compound	space group	system	functional	remark	result	measured
La8BiS7	Fm-3m	-	DFT-r2SCAN	-	mean atomic volume 27.0 A^3/atom	-
Zr2TiO3	P-62m	-	r2SCAN+U	the magnetic order is undecided	magnetization M 0.00 μB per atom	-
AgMg2AlS4	Cmmm	-	r2SCAN+rVV10	-	ΔEf -1.24 eV/atom	-
CuCd3AlTe5	C2221	-	r2SCAN+rVV10	-	magnetization M 0.00 μB per atom	-
Sc4TiN4	I4/m	-	DFT-r2SCAN	-	compression modulus 177 GPa	-
Hg2SiSe4	I-42m	-	r2SCAN+rVV10	-	density 6.46 g cm⁻³; E_hull (compound itself excluded from the hull) 15 meV per atom; cohesion energy 2.80 eV/atom	-
PaCu3	Pmmn	-	DFT-r2SCAN	-	density 10.78 g cm⁻³; E_hull (compound itself excluded from the hull) 157 meV per atom; cohesion energy 4.42 eV/atom; DOS at EF 0.72 per eV per atom	-
Ca4LaBiTe4	I4/m	-	DFT-r2SCAN	-	magnetization M 0.00 μB per atom	-
tetragonal BaO2	I4/mmm	-	DFT-r2SCAN	-	compression modulus 77 GPa	bulk modulus = 105 GPa
3R-YCuO2	-	temperature: 300	DFT-r2SCAN	-	largest principal value of the r2SCAN BTE lattice thermal conductivity tensor at 300 K 23.53 W/mK; isotopically pure average lattice thermal conductivity at 300 K (r2SCAN, BTE) 20.52 W/mK; relative weight of four-phonon processes in the scattering of heat-conducting phonons at 300 K (r2SCAN Boltzmann transport) 16.2 %; phonon mean free path at 50% cumulative lattice thermal conductivity at 300 K (BTE, r2SCAN) 132.9 nm; κ_lat along the a axis at 300 K from the phonon Boltzmann equation in r2SCAN 18.54 W/mK; lattice thermal conductivity along the b axis at 300 K (BTE, r2SCAN) 18.54 W/mK	-
Cs2NaPd3IrTe6	R-3m	-	r2SCAN+rVV10	-	density 6.62 g cm⁻³; E_hull (compound itself excluded from the hull) 25 meV per atom; cohesion energy 3.66 eV/atom	-
Ru4BeSi2	Pnma	-	DFT-r2SCAN	-	frequency shift per unit pressure of the highest Gamma-point phonon 3.60 cm⁻¹ per GPa; mode Grüneisen parameter of the highest-frequency zone-center phonon 2.31; pressure-induced shift rate of the highest-frequency Raman peak 3.70 cm⁻¹ per GPa; minimum Grüneisen parameter of zone-center modes above 50 cm⁻¹ 1.27; bulk modulus from hydrostatic compression 264 GPa; maximum zone-center phonon frequency without the nonanalytic correction 412 cm⁻¹	-
(10-1)-oriented Ca5Sm2Rh surface	C2/m	-	DFT-PBEsol	-	electron work function 2.73 eV	-
ordered Hg0.5Zn0.5Se	I-42d	-	HSE06+D3	-	magnetization M 0.00 μB per atom	-
Fe2Co7Al2B8	I-4m2	-	DFT-r2SCAN	-	rigidity modulus 148 GPa; E 372 GPa	-
3R-CuInO2	-	temperature: 300, grain: 50	Boltzmann equation in the hybrid HSE06	-	mean phonon thermal conductivity at 300 K from Boltzmann transport with the HSE06 hybrid functional 31.99 W/mK; lowest principal lattice thermal conductivity (LTC) at 300 K from an HSE06 phonon BTE calculation 26.95 W/mK; κL anisotropy (max/min) at 300 K from the HSE06 phonon BTE 1.56; mean relative phonon linewidth at 300 K (BTE, HSE06) 1.10 %; wave-like tunneling fraction of κL at 300 K from the Boltzmann transport equation with HSE06 0.00 %; κl,avg (HSE06, T = 300 K, grain size 50 nm) 10.3 W/mK	-
ordered Mg0.5Zn0.5Cu	Fm-3m	-	DFT-r2SCAN	-	compression modulus 103 GPa	-
(001)-oriented P4S6 surface	P21/c	-	r2SCAN+rVV10	-	γ_surf 0.16 J/m2	-
Nb4MoGe2P	I4/mcm	-	DFT-r2SCAN	-	magnetization M 0.00 μB per atom	-
LiNbTcBi	F-43m	temperature: 300, bands: hse06, carriers: holes, doping: 19	strained cells' levels (r2SCAN, without spin-orbit coupling)	-	valence-band deformation potential 0.9 eV	-
Cs2Te2S	Pnma	(201) surface	r2SCAN+rVV10	-	ionization energy 4.02 eV	-
Ag2InRhO4	P-31m	-	DFT-HSE06	-	calculated lowest direct bandgap 2.30 eV; density 7.56 g cm⁻³	-
La2YTa3O12	C2/c	-	DFT-r2SCAN	-	mean atomic volume 13.3 A^3/atom	-
ZnCrTe2	I-42d	-	DFT-r2SCAN	-	ΔEf -0.35 eV/atom	-